| crystal | symmetry | theory | result |
|---|---|---|---|
| NbRuRhSn | I4̄m2 | DFT (r2SCAN) | interband ε2 (3 eV) 27; interband ε2 (5 eV) 11 |
| CaPdAl₉ | P6₃/mmc | DFT (r2SCAN) | interband ε2 (3 eV) 17; interband ε2 (5 eV) 3.4 |
| Cu₃Ag | P4/mmm | DFT (r2SCAN) | interband ε2 (0.5 eV) 18; interband ε2 (0.75 eV) 17; interband ε2 (1 eV) 6.1; interband ε2 (1.25 eV) 2.5; interband ε2 (1.5 eV) 1.3; interband ε2 (2 eV) 5.4 |
| Mg₂HfPd₃ | P4/mmm | DFT (r2SCAN) | interband ε2 (0.5 eV) 69; interband ε2 (0.75 eV) 43; interband ε2 (1 eV) 21; interband ε2 (1.25 eV) 14; interband ε2 (1.5 eV) 10; interband ε2 (2 eV) 8.7 |
| V2WB6 | P6/mmm | DFT (r2SCAN) | interband ε2 (3 eV) 14; interband ε2 (5 eV) 8.2 |
| Y3NiGe3 | C2/m | DFT (r2SCAN) | interband ε2 (3 eV) 13; interband ε2 (5 eV) 10 |
| NbWMo₂ | Immm | DFT (r2SCAN) | interband ε2 (0.5 eV) 42; interband ε2 (0.75 eV) 28; interband ε2 (1 eV) 33; interband ε2 (1.25 eV) 35; interband ε2 (1.5 eV) 33; interband ε2 (2 eV) 27 |
| Mg₃Pd₂Ga₇ | R3̄m | DFT (r2SCAN) | interband ε2 (3 eV) 12; interband ε2 (5 eV) 4.9 |